First-principles data

* diamond cubic silicon, substitutional Pt impurity (PtSi), charge +1, spin 1/2, about C3v symmetry, nucleus: Si with 3 Si at 2.35 to 2.36 Å and 1 Pt at 2.37 Å, with the most spin: DD-PBE0 on HSE06 geometries Voronoi spin population of the atom 0.205 electrons